Simulation summary

Task: estimate the r²SCAN+rVV10 result for V₃TaSe₁₀ (#6) (remark: doubtful: it includes the strain energy of another functional's geometry).
Answer: formation energy referenced to the Pmmn phases of V₂Se₅ and Ta₂Se₅ 4.045 meV/atom